DFT results

NbPd2Al3 (P4/mmm), (101) surface, 8.5 Å film; DFT (LDA); DOS within ~0.2 eV of E_F: 0.516 states/eV per atom
Ni4Al, thin film exposing the (001) face, about 7 Å thick, with Ga for the outermost Al; DFT-HSE06 (remark: doubtful: the cells may be in different spin or electronic states, so their differences needn't come from the stated change); DOS within ~0.2 eV of E_F: 0.225 states/eV per atom; spin polarization near the Fermi level: 26.18 %; largest local magnetic moment (spin contribution): 1.011 μ_B
Cu2SiSe4(101) (I-42m), 4.7 Å film; r2SCAN+SOC; DOS within ~0.2 eV of E_F: 1.019 states/eV per atom
Hf2Mn3Ga (P63/mmc), (10-10) surface, 8.5 Å film; DFT-PBEsol; DOS within ~0.2 eV of E_F: 1.046 states/eV per atom; spin polarization near the Fermi level: 2.38 %; largest local magnetic moment (spin contribution): 3.081 μ_B
Zr5TaZn4(110) (P4/mmm), 7.1 Å film; DFT-r2SCAN; DOS within ~0.2 eV of E_F: 1.093 states/eV per atom
ScZrRuIr(110) (F-43m), 11.4 Å film; DFT-r2SCAN; DOS within ~0.2 eV of E_F: 0.683 states/eV per atom
Au2Sn3(0001) (P6_3/mmc), 6.6 Å film; DFT-HSE06; DOS within ~0.2 eV of E_F: 0.472 states/eV per atom
FePd5Cu6(001) (Immm), 5.7 Å film; DFT-r2SCAN; DOS within ~0.2 eV of E_F: 0.590 states/eV per atom; spin polarization near the Fermi level: -39.01 %; largest local magnetic moment (spin contribution): 3.386 μ_B